rev-vdW-DF2 predicts that adsorbed CH3 on Me-amd-precovered (2.5 nm⁻²) Rh(111) (1.57 nm² cell, Me-amd: N,N'-dimethylacetamidinate) has a net Bader charge on the adsorbate of -0.23 e, a work function change on adsorption of -0.05 eV and a highest harmonic wavenumber of the adsorbate of 2795 cm-1.
rev-vdW-DF2 predicts that HI/Al-terminated RuAl(100) with an I precoverage of 5.6 nm⁻² (slab cell with a surface area of 1.07 nm²) (remark: an adsorbed state may be short-lived) has a net Bader charge on the adsorbate of -0.08 e, a work function change on adsorption of -0.05 eV and a highest harmonic wavenumber of the adsorbate of 1859 cm-1.
r2SCAN+rVV10 predicts that W(CO)6 adsorbed on amorphous HfO2 with 6.7 F per nm² (molecularly adsorbed at 0.84 per nm²) (remark: one small patch, and a learned potential made the glass; the surface is metastable, as it has a lower form) has a net Bader charge on the adsorbate of 0.05 e and a vacuum level shift on adsorption of -0.64 eV.
rev-vdW-DF2 gives C2H5 adsorbed on Ru(0001) already carrying 2.9 PF3 adsorbates per square nanometre (slab cell with a surface area of 1.02 nm²) a net Bader charge on the adsorbate of -0.20 e, a work function change on adsorption of -0.35 eV and a highest harmonic wavenumber of the adsorbate of 3036 cm-1.